First-principles data

GaAlB$_2$As$_4$ (I-4, tetragonal); r2SCAN meta-GGA; formation energy -0.2 eV atom⁻¹
InGaP2 (P-4m2); r2SCAN meta-GGA; formation energy -0.4 eV atom⁻¹
Ta$_2$O$_5$ (C2, monoclinic); HSE06 hybrid DFT; formation energy -2.9 eV atom⁻¹; vs experiment: Ta2O5 (phase not stated): formation enthalpy = -2099.6 kJ/mol, or -3.1087 eV/atom
tetragonal ordered HgTe0.25Se0.25S0.5 (I-42m); r²SCAN+rVV10; formation energy -0.2 eV atom⁻¹
RbAu (F-43m, cubic); r²SCAN+rVV10; formation energy 0.1 eV atom⁻¹
Hg$_2$Al$_2$Sb$_2$TeSe (Cmm2, orthorhombic); r2SCAN meta-GGA; formation energy -0.3 eV atom⁻¹
chalcopyrite BeSiN$_2$; HSE06 hybrid DFT; formation energy -1.3 eV atom⁻¹
PdBe2 (R-3m); GGA-PBEsol; formation energy -0.4 eV atom⁻¹
La$_2$RuIrO$_7$ (Imma, orthorhombic); SCAN; formation energy -2.3 eV atom⁻¹
GaMo$_2$ReO$_8$ (Cm, monoclinic); r2SCAN meta-GGA; formation energy -2.0 eV atom⁻¹
Cu$_2$HgO$_4$ (I4$_1$/amd, tetragonal); r²SCAN+U; formation energy -0.5 eV atom⁻¹
Li$_2$BiSbSe$_4$ (Imma, orthorhombic); r²SCAN+rVV10; formation energy -0.8 eV atom⁻¹
Ba$_2$Cu$_3$O$_5$ (Cmmm, orthorhombic); r²SCAN+U; formation energy -1.7 eV atom⁻¹
MgNi2Pb (Fm-3m); r2SCAN meta-GGA; formation energy 0.0 eV atom⁻¹
AgAlSi$_2$As$_4$ (I-4, tetragonal); HSE06 hybrid DFT; formation energy -0.2 eV atom⁻¹
PaMnC2 (P4/nmm); r2SCAN meta-GGA; formation energy -0.3 eV atom⁻¹
Zn$_2$Be$_{11}$S$_{12}$ (C2/c, monoclinic); r2SCAN meta-GGA; formation energy -1.1 eV atom⁻¹
LiLu$_2$O$_2$(BO$_3$) (Pbam, orthorhombic); HSE06 hybrid DFT; formation energy -3.1 eV atom⁻¹
Se$_5$S (C2, monoclinic); r2SCAN meta-GGA; formation energy 0.0 eV atom⁻¹
CdZnHf$_2$N$_4$ (R3m, rhombohedral); r²SCAN+rVV10; formation energy -1.1 eV atom⁻¹
LiNbO$_2$ (P6$_3$/mmc, hexagonal); r2SCAN meta-GGA; formation energy -2.6 eV atom⁻¹
trigonal ZnB4N4 (P-3m1, trigonal); r2SCAN meta-GGA; formation energy -1.2 eV atom⁻¹
AlB3N4 (P-43m); HSE06 hybrid DFT; formation energy -1.0 eV atom⁻¹
TiP$_2$O$_7$ (Pc, monoclinic); r²SCAN+rVV10; formation energy -2.6 eV atom⁻¹
TiTa$_{13}$C$_7$ (P3, trigonal); r2SCAN meta-GGA; formation energy -0.7 eV atom⁻¹
MgBeSb$_4$ (F222, orthorhombic); r²SCAN+rVV10; formation energy 0.0 eV atom⁻¹
Nb$_2$Mo$_4$O$_{17}$ (P-1, triclinic); r2SCAN meta-GGA; formation energy -2.3 eV atom⁻¹
YIrCu (Imma); MS2; formation energy -0.5 eV atom⁻¹
Pa$_3$Ir$_3$Sb$_4$ (I-43d, cubic); r2SCAN meta-GGA; formation energy -0.9 eV atom⁻¹
Bi$_2$VTe$_4$ (R-3m, rhombohedral); r²SCAN+rVV10; formation energy -0.3 eV atom⁻¹
Ti2GaB2 (P-6m2); GGA-PBEsol; formation energy -0.9 eV atom⁻¹
AgZn$_2$Al (R3m, rhombohedral); r2SCAN meta-GGA; formation energy 0.0 eV atom⁻¹